Within hybrid DFT (HSE06), substitutional Cl on the O site (Cl_O) in Ba2F2O9Ti4 (C2/m) (2a position with (x, y, z) = (0, 0, 0)) (remark: further charges may be stable) is found to have a trap level E_t − E_v (+/0) of 3.71 eV and a donor ionization energy (+/0) of 0.41 eV.

Within hybrid DFT (HSE06), Y on Ba's site in Ba2LaNbO6 (C2/m) (remark: further charges may be stable) is found to have a trap level E_t − E_v (+/0) of 4.17 eV and a donor ionization energy (+/0) of 0.41 eV.